Computed values

Si: silicon with 1 In and 2 Si added, in charge state +2, structure e18f11 by PBEsol => energy from the start 0.06 eV